First-principles data

Ta₅Pd (Cmmm)
functional: MACE-MPA-0 (machine-learned potential)
bulk modulus K: 209 GPa

In3AsS3 (Cm)
functional: GGA-PBEsol
bulk modulus K: 26 GPa

Ti₃WNi₂ (P4/mmm)
functional: PET-OMat-S (machine-learned potential)
bulk modulus K: 157 GPa

CoAu₃Cu₂Sn₆ (C2/m)
functional: PET-OMat-S (machine-learned potential)
bulk modulus K: 81 GPa